Calculated properties

Calculations on an O atom (bonded to 2 In and 1 Ga; 2.72 Å from the defect) at interstitial H (charge -1; as a hydroxyl; nearest metals Ga at 2.5 Å, Ga at 2.5 Å, Ga at 2.8 Å, Ga at 2.9 Å and In at 3.0 Å) in amorphous InGaZnO₄ (a-InGaZnO₄) with LAK on r2SCAN geometries (remark: such values missed their lab check; a learned potential made the glass; metals trap two of the electrons, and in HSE06 such forms are almost never as stable as charge +1; includes a lasting rearrangement of the glass) yield a C_Q (e²qQ/h) of ¹⁷O of 5.30 MHz.